With rev-vdW-DF2, we obtain for an ordered monolayer of the amine C4H11N (R-NH2 → RNH2*, R = butyl) on bare Co(0001) (4.76 molecules per nm², 1 per cell) (remark: this kind of calculation missed its lab check; such changes were mostly too negative) a coating-induced work function change of -2.98 eV.